First-principles data

Q: What does PET-OMat-S (machine-learned potential) give for intermetallic LaPd4Al3 in #12 (-1% (0001) biaxial strain)?
A: The strain-induced change in total energy is 2.214 meV per atom and the average in-plane normal stress (+ tensile, − compressive) is -2.003 GPa.

Q: What does rev-vdW-DF2 give for SnGeSTe in #6 (-1.5% [010] uniaxial strain)?
A: The strain-induced change in total energy is 0.954 meV per atom and the uniaxial stress (+ tensile, − compressive) is -0.755 GPa.

Q: What does DFT-r2SCAN give for BaCu2P2 (barium copper phosphide) in #129 ((001) biaxial strain, ε_∥ = +3%, ε_⊥ = 0) (remark: doubtful)?
A: The strain-induced change in total energy is 17.82 meV per atom.

Task: estimate the PET-MAD-S 1.6 (machine-learned potential) result for Ga3B3As4Sb2 in P3m1 (-1.2% biaxial strain in the (0001) plane).
Answer: strain-induced change in total energy 2.936 meV per atom and average in-plane normal stress (+ tensile, − compressive) -2.030 GPa

Task: estimate the PET-OMat-S (machine-learned potential) result for magnesium cyanamide (MgCN2) in #166 (-2% [0001] uniaxial strain).
Answer: strain-induced change in total energy 4.457 meV per atom and uniaxial stress (+ tensile, − compressive) -6.233 GPa

Q: What does DFT-PBEsol give for MgZnSSe in #160 (-1% (10-10) biaxial strain)?
A: The strain-induced change in total energy is 1.446 meV per atom and the average in-plane normal stress (+ tensile, − compressive) is -0.966 GPa.

Task: estimate the PET-OMat-S (machine-learned potential) result for Hf3Zr3PtSb2 (hafnium zirconium platinum antimonide) in #189 (-1% (0001) biaxial strain).
Answer: strain-induced change in total energy 1.428 meV per atom and average in-plane normal stress (+ tensile, − compressive) -1.092 GPa

Q: What does DFT-r2SCAN give for Cd4ZnSTeSe3 in C2 (+2.4% uniaxial strain along [010], other dimensions held)?
A: The strain-induced change in total energy is 2.887 meV per atom and the uniaxial stress (+ tensile, − compressive) is 1.586 GPa.

Q: What does DFT-PBEsol give for CdHg3Zn3Te7 (cadmium mercury zinc telluride) in #160 (+1.2% (0001) biaxial strain)?
A: The strain-induced change in total energy is 2.104 meV per atom and the average in-plane normal stress (+ tensile, − compressive) is 0.927 GPa.

Task: estimate the rev-vdW-DF2 result for 1T-vanadium ditelluride (-3% (0001) biaxial strain).
Answer: strain-induced change in total energy 9.785 meV per atom and average in-plane normal stress (+ tensile, − compressive) -2.462 GPa

Task: estimate the PET-OMAD-S+D3(BJ) (machine-learned potential) result for La2CdPtO6 (lanthanum cadmium platinum oxide) in #148 (-1.2% [1-100] uniaxial strain).
Answer: strain-induced change in total energy 0.632 meV per atom and uniaxial stress (+ tensile, − compressive) -1.310 GPa

Task: estimate the DFT-PBEsol result for BaCu2O2 in I41/amd (+1.5% biaxial strain in the (110) plane).
Answer: strain-induced change in total energy 2.003 meV per atom and average in-plane normal stress (+ tensile, − compressive) 1.553 GPa

Task: estimate the MACE-MPA-0 (machine-learned potential) result for intermetallic PtNi4 in #87 (+0.8% (001) biaxial strain).
Answer: strain-induced change in total energy 1.103 meV per atom and average in-plane normal stress (+ tensile, − compressive) 1.800 GPa

Task: estimate the SevenNet-0 (machine-learned potential) result for monoclinic copper germanium sulfide in #9 (-1% (100) biaxial strain).
Answer: strain-induced change in total energy 1.403 meV per atom and average in-plane normal stress (+ tensile, − compressive) -1.194 GPa

Q: What does AM05 give for Zr3InN (zirconium indium nitride) in #221 (-3% [001] uniaxial strain, lateral dimensions fixed) (remark: doubtful)?
A: The strain-induced change in total energy is 8.648 meV per atom.

Task: estimate the DFT-PBEsol result for InGaN2 (indium gallium nitride) in #160 (shear strain of +3.6% between the [11-20] and [1-100] directions).
Answer: strain-induced change in total energy 4.375 meV per atom and shear stress 2.907 GPa

Task: estimate the r2SCAN+rVV10 result for C5H4F2OS2 in C2/c (+1% biaxial strain in the (100) plane).
Answer: strain-induced change in total energy 0.259 meV per atom and average in-plane normal stress (+ tensile, − compressive) 0.256 GPa

Q: What does BKS (force field) give for moganite (silica) ((010) biaxial strain, ε_∥ = +1.6%, ε_⊥ = 0) (remark: doubtful)?
A: The strain-induced change in total energy is 4.017 meV per atom and the average in-plane normal stress (+ tensile, − compressive) is 3.270 GPa.

Q: What does MACE-MPA-0+D3(BJ) (machine-learned potential) give for SrCu2O2 (strontium copper oxide) in #141 (+1.5% (100) biaxial strain)?
A: The strain-induced change in total energy is 3.533 meV per atom and the average in-plane normal stress (+ tensile, − compressive) is 2.509 GPa.

Q: What does MACE-MPA-0 (machine-learned potential) give for intermetallic Sc3TaCo4 in #123 (+2% (001) biaxial strain)?
A: The strain-induced change in total energy is 9.821 meV per atom and the average in-plane normal stress (+ tensile, − compressive) is 5.172 GPa.

Q: What does DFT-PBEsol give for intermetallic MnPt3 in #123 ((001) biaxial strain, ε_∥ = +2.4%, ε_⊥ = 0) (remark: doubtful)?
A: The strain-induced change in total energy is 25.55 meV per atom.

Q: What does PET-OMat-S (machine-learned potential) give for Ni7Mg in Fm-3m (+1% biaxial strain in the (001) plane, other dimensions held)?
A: The strain-induced change in total energy is 2.523 meV per atom and the average in-plane normal stress (+ tensile, − compressive) is 3.500 GPa.

Q: What does DFT-PBEsol give for bixbyite In2O3 in Ia-3 (+1.5% biaxial strain in the (111) plane)?
A: The strain-induced change in total energy is 4.143 meV per atom and the average in-plane normal stress (+ tensile, − compressive) is 3.477 GPa.

Task: estimate the mBEEF result for KC2N2I in C2/m (+2% uniaxial strain along [010], other dimensions held).
Answer: strain-induced change in total energy 0.006 meV per atom and uniaxial stress (+ tensile, − compressive) 0.304 GPa